Calculated properties

compound & space group & system & functional & remark & result \\
\hline
ruthenium dioxide & P42/mnm & bound C–vacancy pair, with the vacancy on the O site,, C next to 3 Ru, including the vacancy's formation, C taken from CH4 with release of H2, removed O referred to the pure element & PBEsol on rescaled r2SCAN geometries & not checked against measurements; run without spin, though r2SCAN would give the crystal moments & heat of solution without zero-point correction 5.16 eV; E_sol incl. r2SCAN ZPE 4.61 eV \\
the aqueous conversion of [Zr(C6H12NO3)(OH)(H2O)] (distorted octahedral, singlet, ligand bound by 3 alcohol O and 1 amine N) to [Zr(C6H12NO3)(OH)] (trigonal bipyramidal, singlet, ligand bound by 3 alcohol O and 1 amine N) & - & balanced by liquid water; ligand, in any protonation state: triethanolamine & LC-ωPBE-D3(BJ)/SMD//B3LYP-D4 with no outer waters & not checked against measurements & standard Gibbs energy change (ΔG°, 25 °C) -8.9 kJ mol⁻¹ \\
amorphous In-Zn mixed oxide with a molar In-to-Zn ratio of 1:3 & - & Zn atom (neighbours O at 1.94, 1.96, 2.03 and 2.19 Å; nearest metal Zn at 3.08 Å; 7.52 Å from the defect) at an O vacancy holding one H (charge 0; as H on metal; the missing O was bonded to 2 In and 2 Zn; nearest metals In at 2.0 Å, Zn at 2.1 Å, Zn at 2.3 Å, In at 2.6 Å and Zn at 2.7 Å) & r²SCAN & not checked against measurements; a learned potential made the glass; it may ionize in a larger cell; the isotropic part lacks core polarization; this form is never the stable one in HSE06 & contact hyperfine coupling to the Zn-67 nucleus 19.4 MHz; ⁶⁷Zn hyperfine coupling Axx (smallest-magnitude principal value) 18.5 MHz; intermediate-magnitude principal component of the zinc-67 hyperfine interaction 19.0 MHz; principal value of A(⁶⁷Zn) with the largest magnitude 20.8 MHz \\
polar o-phase (Pca21) ZrO2 (001) film with 6 layers of metal ions and vacuum on both sides & - & polar axis c, 1×2 cell, with 2 × (OH⁻ added on the positive face and H⁺ added on the negative face), doped with 2 Sm for Zr and 1 O vacancy per 53 Å² cell, dopants in the middle layers & r2SCAN+rVV10 & not checked against measurements; the doped film is only metastable & average bond-vector change from doping in cation layer 1, counting from the positively polarized face 0.03 Å; average bond-vector change from doping in cation layer 2, counting from the positively polarized face 0.05 Å; average bond-vector change from doping in cation layer 3, counting from the positively polarized face 0.18 Å; average bond-vector change from doping in cation layer 4, counting from the positively polarized face 0.39 Å; average bond-vector change from doping in cation layer 5, counting from the positively polarized face 0.54 Å; average bond-vector change from doping in cation layer 6, counting from the positively polarized face 0.50 Å \\
alpha-quartz SiO2 & P3221 & Ge on Si's site next to a vacancy of O, net spin 1 μB at charge -1 and 0 μB at charge -2 & HISS & the same atoms are lower as another defect & mass-weighted structural difference ΔQ = (Σ mi ΔR_i²)^½ between charge states -1 and -2 4.52 amu^½ Å; max. atomic displacement, -1/-2 0.46 Å \\
4H-silicon carbide & - & complex of a F dopant on a C site and a C-site vacancy, on the hexagonal site of C and the quasi-cubic site of C, net spin 1 μB at charge +2 and 0 μB at charge +1, in a metastable form at charge +2 & DD-r2SCAN & it has rearranged away from the named sites & mass-weighted structural difference ΔQ = (Σ mi ΔR_i²)^½ between charge states +2 and +1 2.03 amu^½ Å; max. atomic displacement, +2/+1 0.23 Å \\
unsupported 6-cation-layer Hf0.5Zr0.5O2 (100) slab cleaved from the antipolar Pbca phase & - & indexed on a 10.0 × 5.2 × 5.1 Å cell, Hf and Zr in alternate planes, at -1.5% biaxial strain, bare & r2SCAN+rVV10 & not checked against measurements; it may have no barrier to the lower form; only metastable & longitudinal surface stress along the 4.99 Å edge of the surface cell (negative if compressive) 1.56 N/m; transverse surface stress (90° to the 4.99 Å cell axis, tensile > 0) 4.11 N/m; absolute value of the shear surface stress τxy with x parallel to the 4.99 Å lattice vector 2.87 N/m \\
clean m-ZrO2(-111) & - & Cl atom (bonded to Cl, and to Zr of the surface) of intact adsorbed Cl2, coverage 0.75 per nm² & r2SCAN ΔSCF on r2SCAN+rVV10 geometries & not checked against measurements; at best metastable, as a reacted form is lower & initial-state (IS) contribution to the Cl 2p3/2 core-electron binding energy (CEBE) shift from Cl bound to another Cl atom in gaseous Cl2 0.81 eV \\